First-principles data

formula & system & theory & remark & result \\
\hline
bare W(110) & reaction Hf(MeCp)2Me(OMe) → Hf(MeCp)2(OMe)* + Me* (Hf(MeCp)2Me(OMe) = methoxo(methyl)bis(methylcyclopentadienyl)hafnium) at a full inhibitor layer of 3-hexyne (bound by hexyne → C6H9* + ½ H2; 3.4 per nm²), 1.48 nm² cell & optB88-vdW//r2SCAN+rVV10 & not checked against measurements & transition-state energy relative to the separated reactants 2.13 eV; surface reaction barrier starting from the adsorbed state 3.05 eV; shift of the transition-state energy by the inhibitor, inhibited less uninhibited surface, each at its best site 4.54 eV \\
amorphous Al2O3 film surface with an areal OH density of 7.2/nm² & reaction O-H* + MoOCl4 → O-MoOCl3* + HCl at a full inhibitor layer of ethanol (bound by EtOH + OH* → C2H5O* + H2O; 5.4 per nm²), less one molecule per cell,, 1.11 nm² cell & optB88-vdW//r2SCAN+rVV10 & not checked against measurements; from a constrained structure, not a true saddle; one patch of a glass that a learned potential made; the slab has a lower form & transition-state energy relative to the separated reactants 0.97 eV; surface reaction barrier starting from the adsorbed state 2.04 eV; shift of the transition-state energy by the inhibitor, inhibited less uninhibited surface, each at its best site 2.17 eV \\
methylated amorphous SiO2 with 2.8 Si-CH3/nm² and 1.4 OH/nm² (model of SiOCH) & reaction O-H* + RuCp2 → O-Ru(C5H5)* + CpH (RuCp2 = bis(cyclopentadienyl)ruthenium) at a full inhibitor layer of butylphosphonic acid (bound by BuPO3H2 + OH* → PC4H10O3* + H2O; 0.7 per nm²), 1.45 nm² cell & optB88-vdW//r2SCAN+rVV10 & not checked against measurements; one patch of a glass that a learned potential made; the slab may have a lower form & transition-state energy relative to the separated reactants 1.45 eV; surface reaction barrier starting from the adsorbed state 2.38 eV; shift of the transition-state energy by the inhibitor, inhibited less uninhibited surface, each at its best site 0.40 eV; ΔE, separated reactants → adsorbed products 0.67 eV; reaction energy from the separated reactants to the separated products 2.27 eV \\
amorphous Si3N4 with 4.3 NH2 and 4.3 NH per nm² & reaction [C5H7O2]* + HfCp(NMe2)3 → NMe2* + [C5H7O2]Hf(C5H5)(NMe2)2 (HfCp(NMe2)3 = (cyclopentadienyl)tris(dimethylamido)hafnium) at a full inhibitor layer of acetylacetone (enol) (bound by Hacac + NH2* → C5H7O2* + NH3; 3.4 per nm²), less one molecule per cell,, 1.16 nm² cell & rev-vdW-DF2//r2SCAN+rVV10 & not checked against measurements; from a constrained structure, not a true saddle; its edge-sharing tetrahedra may be unusually reactive; one patch of a glass that a learned potential made; the slab has a lower form & transition-state energy relative to the separated reactants 3.64 eV; surface reaction barrier starting from the adsorbed state 4.42 eV \\
amorphous HfO2 with 6.7 OH per nm² & reaction Hf(NMe2)4 → HfC8H24N4(H)* (in which the surface's O-H bond parts, with what it took from the surface in brackets; Hf(NMe2)4 = tetrakis(dimethylamido)hafnium) at a full inhibitor layer of trimethoxy(phenyl)silane (bound by SiPh(OMe)3 + H* → SiC8H11O2* + CH4O; 2.5 per nm²), less one molecule per cell,, 1.19 nm² cell & optB88-vdW//r2SCAN+rVV10 & not checked against measurements; one patch of a glass that a learned potential made; the reference layer relaxed to a lower form & transition-state energy relative to the separated reactants -0.77 eV; surface reaction barrier starting from the adsorbed state 0.48 eV; shift of the transition-state energy by the inhibitor, inhibited less uninhibited surface, each at its best site 1.51 eV \\
clean TiN(100) surface & reaction [C2H3O2]* + Mo(cht)(CO)3 → [C2H3O2]Mo(cht)(CO)2* + CO (Mo(cht)(CO)3 = tricarbonyl(cycloheptatriene)molybdenum) at a full inhibitor layer of acetic acid (bound by AcOH → C2H3O2* + ½ H2; 5.6 per nm²), 1.78 nm² cell & rev-vdW-DF2//r2SCAN+rVV10 & not checked against measurements; from a constrained structure, not a true saddle & transition-state energy relative to the separated reactants 4.23 eV; surface reaction barrier starting from the adsorbed state 4.72 eV \\
bare Ru(0001) slab & reaction CCTBA → Co2(CO)6* + C6H10* (CCTBA = dicobalt hexacarbonyl tert-butylacetylene), 1.01 nm² cell & r2SCAN+rVV10 & this method missed its lab check on barriers; a higher saddle may lie on the way; crowded by its periodic images; the saddle covers only part of the step; the saddle may be that of another motion & transition-state energy relative to the separated reactants -6.77 eV \\